DFT results

Calculations on Rh2Ni3 (#166) with LDA (VWN) yield a density of states within about 0.2 eV of the Fermi level of 1.803 states/eV per atom, a spin polarisation near the Fermi level of -27.95 % and a largest spin moment on one atom of 0.717 μB.